Simulation summary

1. AuNb2C [Cmcm, no. 63]: PBEsol+DMFT largest persistent d-electron local moment in the paramagnet 0.052 μ_B, maximum instantaneous local moment of a d shell 1.694 μ_B, quasiparticle mass enhancement factor m*/m_b 1.073
2. MoScO2(10-10) surface [R-3m, no. 166], 8.7 Å film: hybrid DFT (HSE06) (remark: doubtful: it includes the strain energy of another functional's geometry) surface energy 0.46 J/m2
3. magnesium metasilicate perovskite, Cd_Mg, 1 in 8: DFT (r2SCAN) lattice constant a 4.956 Å, cell length b 6.940 Å, c 4.820 Å, doped-site bond distance d_avg, averaged over the 8 nearest neighbours 2.311 Å, relative change in volume per atom 2.017 %
4. RhSr6Sb2, thin film exposing the (10-10) face, about 8 Å thick (on the ordered crystal's own axes): DFT (PBEsol) lattice constant a 4.650 Å, cell length b 8.663 Å, average nearest-neighbour interatomic distance 3.188 Å, vertical height h between the lowest and highest atoms 6.266 Å
5. ThCsS2F(100) surface [P2_1/m, no. 11], 7.9 Å film: HSEsol VBM depth below vacuum 5.82 eV
6. SnZnZrMg [P-1, no. 2]: DFT (LDA) near-Fermi-level density of states (DOS, window half-width ≈ 0.4 eV) 0.375 states/eV per atom
7. RhNaRb2Br6 [P-3m1, no. 164]: PET-MAD-S 1.6 (machine-learned potential) formation enthalpy -1.52 eV atom⁻¹
8. RhTa2Zr2(101) surface [I4/mmm, no. 139], 6.5 Å film: PET-OMAD-S (machine-learned potential) surface energy 2.10 J/m2
9. La2Rh, (11-20) film, about 8 Å thick: DFT (r2SCAN) vacuum work function 2.87 eV
10. InSbTe2S [Cm, no. 8]: r2SCAN+D3(BJ) volumetric mass density 5.891 g cm⁻³, average nearest-neighbour interatomic distance 2.748 Å, lattice constant a 20.87 Å, cell length b 4.155 Å, c 7.102 Å, lattice angle β of the conventional cell 106.5 deg
11. lanthanum polonide [Fm-3m, no. 225]: DFT (r2SCAN) near-Fermi-level density of states (DOS, window half-width ≈ 0.4 eV) 0.738 states/eV per atom
12. Cu2Ag, thin film exposing the (11-20) face, about 8 Å thick ({211} on the underlying cubic axes): HISS computed electronic band gap 0.00 eV